{"formula": "Ba5P5I3", "sg": "C2/m", "xc": "r²SCAN+rVV10", "absorption of a small sphere in water (400 to 700 nm) [μm²/μm³]": 4.5, "absorption of a small sphere in water (700 to 1350 nm) [μm²/μm³]": 1.8}
{"formula": "LaPd9Au3", "sg": "C2/m", "xc": "DFT-r2SCAN", "absorption of a small sphere in water (400 to 700 nm) [μm²/μm³]": 16, "absorption of a small sphere in water (700 to 1350 nm) [μm²/μm³]": 5.1}
{"formula": "rhombohedral AmKSe2", "sg": "R-3m, No. 166", "xc": "r²SCAN+rVV10", "absorption of a small sphere in water (400 to 700 nm) [μm²/μm³]": 9.0, "absorption of a small sphere in water (700 to 1350 nm) [μm²/μm³]": 2.2}
{"formula": "orthorhombic AlZnAg4", "sg": "Cmmm, No. 65", "xc": "DFT-r2SCAN", "absorption of a small sphere in water (400 to 700 nm) [μm²/μm³]": 24, "absorption of a small sphere in water (700 to 1350 nm) [μm²/μm³]": 1.3}
{"formula": "monoclinic In3ZnAu2Ca2", "sg": "Cm, No. 8", "xc": "DFT-r2SCAN", "absorption of a small sphere in water (400 to 700 nm) [μm²/μm³]": 14, "absorption of a small sphere in water (700 to 1350 nm) [μm²/μm³]": 5.5}
{"formula": "orthorhombic CoFe3", "sg": "Pmma, No. 51", "xc": "DFT-r2SCAN", "absorption of a small sphere in water (400 to 700 nm) [μm²/μm³]": 14, "absorption of a small sphere in water (700 to 1350 nm) [μm²/μm³]": 5.7}
{"formula": "cubic Rh7Mg", "sg": "Fm-3m, No. 225", "xc": "DFT-r2SCAN", "absorption of a small sphere in water (400 to 700 nm) [μm²/μm³]": 9.0, "absorption of a small sphere in water (700 to 1350 nm) [μm²/μm³]": 1.5}
{"formula": "orthorhombic CuCaSrGe3", "sg": "Fmmm, No. 69", "xc": "DFT-r2SCAN", "absorption of a small sphere in water (400 to 700 nm) [μm²/μm³]": 11, "absorption of a small sphere in water (700 to 1350 nm) [μm²/μm³]": 5.0}
{"formula": "orthorhombic BiIrMg3", "sg": "Pmma, No. 51", "xc": "DFT-r2SCAN", "absorption of a small sphere in water (400 to 700 nm) [μm²/μm³]": 17, "absorption of a small sphere in water (700 to 1350 nm) [μm²/μm³]": 6.6}
{"formula": "TiV3Zn2C2", "sg": "P3m1", "xc": "DFT-r2SCAN", "absorption of a small sphere in water (400 to 700 nm) [μm²/μm³]": 14, "absorption of a small sphere in water (700 to 1350 nm) [μm²/μm³]": 4.8}
{"formula": "La2AgAu4Ga3", "sg": "P-4m2", "xc": "DFT-r2SCAN", "absorption of a small sphere in water (400 to 700 nm) [μm²/μm³]": 24, "absorption of a small sphere in water (700 to 1350 nm) [μm²/μm³]": 5.1}
{"formula": "orthorhombic Zn4Pt4La3", "sg": "Immm, No. 71", "xc": "DFT-r2SCAN", "absorption of a small sphere in water (400 to 700 nm) [μm²/μm³]": 18, "absorption of a small sphere in water (700 to 1350 nm) [μm²/μm³]": 5.4}
{"formula": "orthorhombic SnCuNb", "sg": "Pnma, No. 62", "xc": "DFT-r2SCAN", "absorption of a small sphere in water (400 to 700 nm) [μm²/μm³]": 13, "absorption of a small sphere in water (700 to 1350 nm) [μm²/μm³]": 4.7}
{"formula": "beta′-ZnCu", "xc": "DFT-r2SCAN", "absorption of a small sphere in water (400 to 700 nm) [μm²/μm³]": 27, "absorption of a small sphere in water (700 to 1350 nm) [μm²/μm³]": 0.40}
{"formula": "orthorhombic GaCuPd3", "sg": "Cmcm, No. 63", "xc": "DFT-r2SCAN", "absorption of a small sphere in water (400 to 700 nm) [μm²/μm³]": 22, "absorption of a small sphere in water (700 to 1350 nm) [μm²/μm³]": 5.0}
{"formula": "Ti5Ru6As", "sg": "Immm", "xc": "DFT-r2SCAN", "absorption of a small sphere in water (400 to 700 nm) [μm²/μm³]": 6.5, "absorption of a small sphere in water (700 to 1350 nm) [μm²/μm³]": 1.8}